First-principles data

Q: What does vdW-DF-C09 give for Sn3PbGe4Si4 in Cm (-1% uniaxial strain along [010])?
A: The density of states within about 0.4 eV of the Fermi level is 0.060 states/eV per atom.

Task: estimate the PBEsol result for Nb2WTaO8 in Pmmm.
Answer: density of states within about 0.4 eV of the Fermi level 0.446 states/eV per atom

Q: What does optB88-vdW give for Ta2NbCN2 in Cm, no. 8 (Cm ordered phase, 56% dissimilar pairs)?
A: The density of states within about 0.4 eV of the Fermi level is 0.241 states/eV per atom.

Q: What does PBEsol give for SnSi5C3Ge3 in P3m1, no. 156?
A: The density of states within about 0.4 eV of the Fermi level is 0.278 states/eV per atom.